First-principles data

Formula; Symmetry; Case; Method; Result
Chevrel-phase KMo6S8; -; neutral hydrogen interstitial defect, 30-atom supercell; DFT-r2SCAN; density of states within about 0.4 eV of the Fermi level 0.537 states/eV per atom
Ni7Al3; #12; -; DFT-HSE06; theoretical band gap 0.00 eV